Calculated properties

formula & space group & method & calculated band-gap energy [eV] \\
\hline
CaScCuTe$_3$ & P2$_1$/m, No. 11 & HSE & 0.94 \\